Simulation summary

Within DFT-HSE06, In on Ti's site in tetragonal BaTiO3 in P4mm (remark: the perfect host is probably unstable at 0 K; this charge state isn't settled) is found to have a nearest-neighbor In-O distance (charge state +1) of 2.09 Å and a distance of the In atom from the lattice site, charge +1 of 0.07 Å.